DFT results

We ran r²SCAN+rVV10 on tetragonal Tl<sub>7</sub>Bi [#139] and found that its E<sub>form</sub> is -0.01 eV/atom. In experiments on Tl7Bi (phase not stated), the formation enthalpy is -23 kJ/mol (298 K).
When rhombohedral Ca<sub>3</sub>Sb<sub>2</sub>Te<sub>2</sub>S<sub>4</sub> [#166] is calculated with r²SCAN+rVV10, the E<sub>form</sub> is -1.41 eV/atom.
When tetragonal TiTaSi [#139] is calculated with r²SCAN, the E<sub>form</sub> is -0.60 eV/atom.
We ran r²SCAN+rVV10 on trigonal Y<sub>3</sub>SbTe<sub>2</sub> [#164] and found that its E<sub>form</sub> is -1.53 eV/atom.
We ran r²SCAN on monoclinic La<sub>3</sub>Ag<sub>8</sub>Al<sub>3</sub> [#12] and found that its E<sub>form</sub> is -0.31 eV/atom.
When tetragonal HfNi<sub>2</sub>Si<sub>2</sub> [#139] is calculated with r²SCAN, the E<sub>form</sub> is -0.77 eV/atom.
We ran r²SCAN on orthorhombic ZrTaC [#62] and found that its E<sub>form</sub> is -0.65 eV/atom.
We ran HSE06 on delafossite AgInO<sub>2</sub> [#166] and found that its E<sub>form</sub> is -1.07 eV/atom.
We ran r²SCAN+rVV10 on eta-Hf<sub>3</sub>N<sub>2</sub> [#166] and found that its E<sub>form</sub> is -1.68 eV/atom.
We ran r²SCAN on hexagonal Zr<sub>4</sub>InC<sub>3</sub> [#194] and found that its E<sub>form</sub> is -0.94 eV/atom.
We ran r²SCAN on PrPd3Au2 [P6/mmm, #191] and found that its E<sub>form</sub> is -0.60 eV/atom.
We ran r²SCAN+rVV10 on rhombohedral RbCd(NO<sub>2</sub>)<sub>3</sub> [#146] and found that its E<sub>form</sub> is -0.77 eV/atom.
When orthorhombic Y<sub>3</sub>Te<sub>4</sub> [#55] is calculated with r²SCAN+rVV10, the E<sub>form</sub> is -1.66 eV/atom.
When triclinic Lu<sub>7</sub>Nb<sub>8</sub>WC<sub>16</sub> [#2] is calculated with r²SCAN, the E<sub>form</sub> is -0.63 eV/atom.
When monoclinic Ca<sub>2</sub>PdGa<sub>3</sub> [#8] is calculated with r²SCAN, the E<sub>form</sub> is -0.69 eV/atom.
We ran r²SCAN+rVV10 on cubic Pr<sub>4</sub>RuHg [#216] and found that its E<sub>form</sub> is -0.33 eV/atom.
When monoclinic PrMoO<sub>4</sub> [#15] is calculated with r²SCAN, the E<sub>form</sub> is -2.83 eV/atom.
When tetragonal CsAgO [#139] is calculated with r²SCAN, the E<sub>form</sub> is -0.87 eV/atom.
We ran r²SCAN on monoclinic Y<sub>5</sub>Zn<sub>2</sub> [#15] and found that its E<sub>form</sub> is -0.18 eV/atom.
When orthorhombic Au<sub>3</sub>AsS<sub>4</sub> [#31] is calculated with HSE06, the E<sub>form</sub> is 0.05 eV/atom.
We ran r²SCAN+U on Y2MoO5 [Pnma] and found that its E<sub>form</sub> is -3.24 eV/atom.
When monoclinic NaCu<sub>4</sub>Sb<sub>2</sub> [#12] (no spin) is calculated with r²SCAN, the E<sub>form</sub> is -0.13 eV/atom.
We ran r²SCAN on orthorhombic Pb<sub>2</sub>SnO<sub>4</sub> [#55] and found that its E<sub>form</sub> is -1.53 eV/atom.
When tetragonal FeCo<sub>3</sub>Al<sub>2</sub> [#123] is calculated with r²SCAN, the E<sub>form</sub> is -0.42 eV/atom.